[SCAN+rVV10] platinum nickel silicide (Pt6Ni5Si) (C2/m, no. 12), Ag_Ni (site 3 of 3), 1 of 15 replaced (remark: doubtful): DOS near EF (about ±0.4 eV) = 0.509 states/eV per atom, net spin magnetic moment per cell = 18.57 μB
[rev-vdW-DF2] La2PtCu3Al4 (P-4m2): DOS near EF (about ±0.4 eV) = 0.646 states/eV per atom